First-principles data

gas-phase reaction MoOF3 + H2 → Mo(O)HF2 + HF / transition-state theory on ωB97M-V//PBE0-D3(BJ) (remark: not checked against measurements) / log10 of the rate per molecule in s⁻¹ at a co-reactant partial pressure of 100 Pa and 200 °C -6.9 / log10 of the rate per molecule in s⁻¹ at a co-reactant partial pressure of 100 Pa and 300 °C -5.1 / log10 of the rate per molecule in s⁻¹ at a co-reactant partial pressure of 100 Pa and 400 °C -3.8
W(NtBu)2(NMe2)2 adsorbed on bare Ge(100), with buckled dimers (p(2×2)), intact molecule, surface coverage 0.39 nm^-2 / r2SCAN+rVV10 / length of the shortest adsorbate-to-surface N-Ge bond 2.05 Å / largest Δd(W-N) on adsorption 0.165 Å / largest Δd(C-N) on adsorption 0.031 Å
ordered Sc₀.₁₂₅Al₀.₈₇₅N (#8), Oᵢ, ordered alloy / hybrid DFT (HSE06) (remark: a lower state may be missing; the host's gap may be too narrow; this method missed its lab check) / transition level ε(+/0) measured from the VBM 1.14 eV / transition level ε(+/0) measured down from the CBM 4.24 eV / transition level ε(0/2-) measured from the VBM 3.22 eV / transition level ε(0/2-) measured down from the CBM 2.16 eV
gas-phase reaction InCl2(NHEt) → InCl2 + NHEt / PBE0-D3(BJ) (remark: not checked against measurements) / reaction enthalpy for bond cleavage at 298 K 243.7 kJ mol⁻¹ / reaction entropy change at 298 K, 1 bar 172 J/(mol K)
dissociative electron attachment to gas-phase LaF yielding F⁻ and La / PBE0-D3(BJ)//ωB97X-D3(BJ) (remark: not checked against measurements; includes a large, rough spin-orbit shift; an atom's spin-orbit lowering may be too small) / thermodynamic energy threshold E_thr at 0 K 3.29 eV
SiFI⁺ + Cl + 2e⁻ channel in electron ionization of gaseous SiFClI / ωB97M-V//ωB97X-D3(BJ) (remark: not checked against measurements) / thermodynamic energy threshold E_thr at 0 K 12.20 eV
nitrogen-on-oxygen substitutional defect in amorphous indium-gallium-zinc oxide (In:Ga:Zn molar ratio of 3:1:2), O site originally coordinated by three In at 2.03, 2.05 and 2.08 Å, Fermi level at the CBM, relative to ½N₂ and ½O₂ / DFT (r2SCAN) (remark: a learned potential made the glass; not checked against measurements, and a related check on crystals missed; a single hole may be bound too weakly; one site in one model) / formation energy at charge 0 4.70 eV
gaseous allyl, name: allyl radical / ωB97M-V//ωB97X-D3(BJ) (remark: not checked against measurements) / ionization energy without geometry relaxation 8.00 eV / electron affinity (vertical) 0.35 eV / anion vertical electron detachment energy (VEDE) 0.48 eV
the reaction Al(dmap)(CH3)2* → Al(dmap)(CH3)* + CH3* on Al/Ni-terminated NiAl(110), dmap: 1-dimethylamino-2-propoxide / harmonic transition-state theory on optB88-vdW//rev-vdW-DF2 (remark: the same calculation in rev-vdW-DF2 missed its lab check on barriers) / log10 of the forward rate constant in s⁻¹ at 200 °C 6.9 / log10 of the forward rate constant in s⁻¹ at 300 °C 7.7 / log10 of the forward rate constant in s⁻¹ at 400 °C 8.3 / log10 of the reverse rate constant in s⁻¹ at 300 °C, per site at unit coverages 8.7 / log10 of the reactive sticking coefficient at 300 °C 0.0
dissociation of [NbF₅(OH)]⁻ into [NbOF₅]²⁻ and H⁺ in water / ωB97M-V/SMD//B3LYP-D4 with 12 explicit outer waters (remark: this method missed its lab check; the method's mean absolute error on like measurements is 1.6 log units) / pK_a at 25 °C 0.3 / standard Gibbs free energy change for the reaction at 25 °C 1.5 kJ mol⁻¹
amorphous form of In₂O₃, In atom (bonded to 5 O; 3.94 Å from the defect) at an O vacancy (charge +2; the missing O was bonded to 3 In; nearest metals In at 2.5 Å, In at 2.9 Å, In at 3.2 Å, In at 3.6 Å and In at 3.8 Å) / HSE06 on r2SCAN geometries (remark: such values missed their lab check, which had only other elements; a learned potential made the glass; includes a lasting rearrangement of the glass) / indium-115 quadrupolar coupling C_Q 303 MHz
Zn_Ir defect 0.3 Å beneath the Al/Ir-terminated (110) surface of IrAl / BEEF-vdW on rescaled rev-vdW-DF2 geometries (remark: the same calculation in rev-vdW-DF2 missed its lab check on pure metals) / reaction energy ΔE for host + Zn(s) → Zn-substituted host + Ir(s) 0.65 eV / energy change on moving the impurity to this site from an equivalent site 4.4 Å below the surface -1.42 eV